Calculated properties

mTASK predicts that Au$_{2}$O$_{3}$ (digold trioxide) (Fdd2, orthorhombic) has a calculated bandgap of 1.76 eV.